Simulation summary

| compound | space group | system | functional | remark | result |
|---|---|---|---|---|---|
| aqueous cleavage of the Ge-Ge bond of Ge(OGeH3)2(GeH3)-GeH3 (a cluster model of germanium under its native oxide) by F⁻ | - | 3 additional explicit water molecules, 1 M etchant, direct pathway without adduct formation | ωB97M-V/C-PCM//B3LYP-D4 | this method missed its lab check; the change with temperature is unreliable; ωB97M-V's barriers for Ge and SiGe are far above those from measured etch rates | base-10 logarithm of the per-bond Eyring rate in s⁻¹ at 80 °C and an etchant concentration of 1 mol L⁻¹ -5.6 |
| amorphous indium gallium zinc oxide with an atomic ratio of In:Ga:Zn = 1:3:2 | - | In atom (bonded to 4 O; 2.91 Å from the defect) at interstitial H (charge -1; as H on metal; nearest metals Ga at 1.8 Å, Zn at 1.8 Å, Zn at 2.8 Å, In at 2.9 Å and Ga at 3.1 Å) | LAK on r²SCAN geometries | such values missed their lab check, which had only other elements; a learned potential made the glass; usually not the lowest form at this charge | quadrupole coupling constant C_Q of ¹¹⁵In -212 MHz |
| P-4m2 phase of InAlP2 with beryllium substituted for 3.12% of its indium atoms (3.4×10²⁰ dopants per cm³) | - | ordered alloy, periodically repeated neutral dopants, lattice constants fixed at the undoped r2SCAN values, no SOC | LAK on r²SCAN geometries | not checked against measurements | free-hole-to-acceptor ratio p/NA 1 |
| cubic Y2O3 | Ia-3 | Cl on O's site, charge 0, spin 1/2, about C1 symmetry, nucleus: O with 4 Y at 2.21 to 2.28 Å, 4.18 Å from the atom with the most spin | r²SCAN on HSE06 geometries | - | ¹⁷O nuclear quadrupole coupling e²Qq/h -0.97 MHz; N↑ − N↓ in the atom's Voronoi cell 0.066 electrons |
| zinc blende CdTe | F-43m | substitutional Ag on the Cd site paired with substitutional P on the Te site, charge +2, Cs symmetry, local vibrational mode: the 3rd highest of 4 | r²SCAN | the structure may be metastable in r2SCAN | proportion of the vibrational mode's kinetic energy localised on the phosphorus of the defect 0.80; greater of the fractional contributions to the mode kinetic energy from the 2 Te neighbours 2.58 Å away from the P of the defect 0.09; fraction of the mode's kinetic energy on a Te atom 2.58 Å from the defect's P atom (smaller fraction of 2 such atoms) 0.09; displacement angle θ relative to ⟨111⟩ (defect P) 21 deg |
| indium zinc oxide (amorphous, 1 In per 3 Zn) | - | O atom (bonded to 1 In and 3 Zn; 3.56 Å from the defect) at an O vacancy (charge +2; the missing O was bonded to 4 Zn; nearest metals Zn at 2.2 Å, Zn at 2.4 Å, Zn at 2.5 Å, Zn at 2.8 Å and Zn at 3.5 Å) | LAK on r²SCAN geometries | such values missed their lab check; a learned potential made the glass | C_Q (e²qQ/h) of ¹⁷O -1.34 MHz |
| Al_i in amorphous GeS2 | - | mean of per-cell minimum-energy sites | PBEsol on r²SCAN geometries | not checked against measurements; a learned potential made the glass; the guest binds to a flaw of the glass in some cells; charge or spin leaves the guest in some cells; a charge between them is left out, as it didn't stay on the guest; inside a band | charge-state transition level (+3/+1) referenced to the VBM -0.50 eV |
| rupture of the Si-O bond in Si(OH)3-OC(O)CH3, a deposited SiO2 cluster model, by HF2⁻ (aq) | - | with 3 extra explicit water molecules and 1 M etchant, via an associative route | ωB97M-V/SMD//B3LYP-D4 | this method missed its lab check | relative Gibbs energy of the pre-reactive complex (25 °C, separated reactants as zero) 8.0 kJ/mol; Gibbs free energy difference ΔG at 25 °C of transition state 1 (Si-F formation accompanied by H transfer) with respect to the sum of the isolated reactants 23.9 kJ/mol; free energy of the adduct intermediate relative to the isolated reactants at 25 °C -1.8 kJ/mol; Gibbs free energy ΔG at 25 °C of the second transition state, in which the Si–O bond breaks and H is transferred, referenced to infinitely separated reactants 7.3 kJ/mol; G(product complex) − G(separated reactants) at 25 °C -14.7 kJ/mol |
| wurtzite ZnO | P63mc | As on Zn's site, net spin 0 μB at charge +3 and 1 μB at charge +2 | r²SCAN | one charge is never the lowest (negative U) | ΔQ (+3/+2) 2.12 amu^½ Å; maximum atomic displacement between charge states +3 and +2 0.17 angstrom |
| gas-phase dissociative ionization e⁻ + BBr3(NHMe2) → BBr2(NHMe2)⁺ + Br + 2 e⁻ | - | - | ωB97M-V//ωB97X-D3(BJ) | not checked against measurements | thermodynamic threshold (T = 0 K) 9.38 eV |
| reactant complex of the gas-phase oxidative addition Rh(hfac)(CO) + CH3CH2I → Rh(C2H5)(hfac)I(CO) | - | singlet; hfac: hexafluoroacetylacetonate | ωB97M-V//ωB97X-D3(BJ) | not checked against measurements | ΔH(298 K) relative to separated reactants -127.8 kJ/mol |
| reaction Ni(CH2CHCH2)2(g) → Ni(s) + 7/2 C(s) + 5/2 CH4(g) | - | - | r²SCAN+rVV10//rev-vdW-DF2 | this method missed its lab check, putting depositions too far uphill | electronic energy of reaction -4.01 eV; Gibbs free energy of reaction at 200 °C and 1 bar partial pressure of each gas -4.77 eV; Gibbs free energy of reaction at 300 °C and 1 bar partial pressure of each gas -4.92 eV; Gibbs free energy of reaction at 400 °C and 1 bar partial pressure of each gas -5.06 eV |
| Rh_i in amorphous HfAl2O5 | - | charge state +1, averaged over cells | PBEsol on r²SCAN geometries | not checked against measurements; a learned potential made the glass; may be too low, as a lower state was found; a lower path may be missing | Em (10 Å, from lowest-energy site) 2.27 eV |
| bare GaN (10-10) substrate | - | surface N atom (bonded to 3 Ga, and to C of the adsorbate; level with the adsorbate-free surface's top heavy atom) beside intact adsorbed RuCp2, surface coverage 1.01 nm⁻² | r²SCAN+rVV10 | partly dissociated, with a bond stretched by over 18% | d_min(N–Ga) 1.94 angstrom; longest N-Ga bond distance 2.02 angstrom; bond length between surface N and adsorbate C 1.48 angstrom |
| oxygen vacancy in amorphous indium–gallium oxide (In:Ga atomic ratio 3:1) | - | site-averaged | HISS + transition-state theory with r²SCAN prefactors | a learned potential made the glass; not checked against measurements; leaves out hops that are too fast for the theory, which lowers the mean | base-10 logarithm of the transition-state-theory rate (per second) for the lowest-barrier vacancy hop, q = +2, 100 °C 5.1; base-10 logarithm of the transition-state-theory rate (per second) for the lowest-barrier vacancy hop, q = +2, 250 °C 7.3; base-10 logarithm of the transition-state-theory rate (per second) for the lowest-barrier vacancy hop, q = +2, 400 °C 8.5 |
| hydrogen-passivated (2×1) reconstruction of the germanium (001) surface, outside the reaction site | - | reaction GeH3C4H9(g) → GeH2C4H9* + H* (dissociative adsorption) at the two atoms of one dimer (bare Ge and bare Ge), surface supercell of 2.56 nm² | RPBE//r²SCAN+rVV10 | not checked against measurements | ΔE_ads before reaction (negative if bound) 0.07 eV; energy of reaction, from isolated reactants to product -0.92 eV |
| gas-phase dissociative electron attachment e⁻ + LaCp2(SiH3) → LaCp2 + SiH3⁻ | - | - | ωB97M-V//ωB97X-D3(BJ) | not checked against measurements | thermodynamic threshold (T = 0 K) 1.25 eV |
| bare hexagonal La2O3(0001) | - | ordered monolayer of the amine C6H7N (R-NH2 → RNH2*, R = phenyl) | optB88-vdW on rev-vdW-DF2 geometries | not checked against measurements; a small difference, which magnifies errors | ΔE per added molecule (2.99 → 3.74 molecules/nm², ΔE < 0 favorable) -1.2 eV; ΔE per added molecule (3.74 → 4.99 molecules/nm², ΔE < 0 favorable) -0.5 eV |
| the W adatom on Si/W-terminated C11b WSi2(103) | - | ideal cut | r²SCAN | not checked against measurements; its lowest form is W on Si's site plus Si adatom; this ideal face wouldn't be stable in equilibrium | Vineyard pre-exponential factor of the jump rate along [010] 11 THz; abs(ν‡), imaginary mode at the transition state, along [010] 2.5 THz |
| AlN:Ca,Hf (8.33 and 8.33 cat%, respectively), layered hexagonal structure with the layers fixed flat | - | on a wurtzite-phase (0001) template at 0% epitaxial strain, single quasirandom Al40Ca4Hf4N48 supercell | r²SCAN+rVV10 | the same calculation in HSE06 missed its lab check | calculated energy gap (counting any defect levels) 2.20 eV |
| Cl-covered Rh(111) at a coverage of 4.0 Cl atoms/nm², starting from the clean surface | - | removal of one surface atom as Rh(g), cell area 0.75 nm² | RPBE//r²SCAN+rVV10 | not checked against measurements; an upper bound; r2SCAN+rVV10's magnetism here may be an artefact | ΔE_rem (minimum over sites found, any ligands supplied by the surface) 5.75 eV |
| wurtzite CdS (P63mc) with In on 6.25% of the Cd sites (1.2×10²¹ cm⁻³) | - | periodic array of neutral dopants, at the undoped r2SCAN+rVV10 lattice | r²SCAN | not checked against measurements | mean stress-free linear lattice strain 0.366 %; relative change in lattice parameter c on relaxing the cell 0.466 %; lattice strain ε⊥c for an unconstrained cell 0.316 %; relative change in lattice parameter per unit dopant concentration 2.93 Å^3; calculated energy gap change attributable purely to doping-induced lattice strain -0.030 eV |
| perovskite SrZrO3 with 1 Zn for Zr and 2 La for Sr in 8 formula units | - | lowest arrangement found, stress-free, space group P1 | GGA-PBEsol | not checked against measurements | lowest zone-centre optical mode frequency (40-atom cell, LO–TO splitting neglected) 59 cm⁻¹; Gamma-point frequency of the top optical branch (40-atom cell, nonanalytic term omitted) 760 cm⁻¹ |
| clean amorphous HfO2 after addition of HF at 2.5 nm⁻² | - | recoil ejection of OH from the surface, COM kick to OH along the outward normal, E_recoil = 8.592 eV, 3 O-Hf bonds to slab, group's O at depth 1.76 Å from topmost atom, A_cell = 1.19 nm², T = 0 K, one run | r²SCAN molecular dynamics | a learned potential made the glass | potential energy change at 5.58 fs 1.21 eV; potential energy change at 11.76 fs 3.19 eV; potential energy change at 19.24 fs 4.59 eV; potential energy change at 27.98 fs 5.08 eV; potential energy change at 36.98 fs 5.63 eV; potential energy change at 48.85 fs 6.18 eV |